DFT results

tetragonal V3Fe2 in P4/mmm, no. 123 was studied in PBEsol, where its elastic constant C33 equals 328.4 GPa, its elastic constant C44 equals 69.82 GPa, its largest spin moment on one atom equals 0.916 μB, its Poisson's ratio (Hill average) equals 0.366, its longitudinal speed of sound in a polycrystal equals 6.540 km/s and its transverse speed of sound in a polycrystal equals 3.003 km/s.